{"formula": "famatinite Cu₃SbS₄", "sg": "#121", "case": "Cd_Cu center (site 1 of 2), 1 in 12", "xc": "PBEsol", "density of states within about 0.4 eV of the Fermi level [states/eV per atom]": 0.339}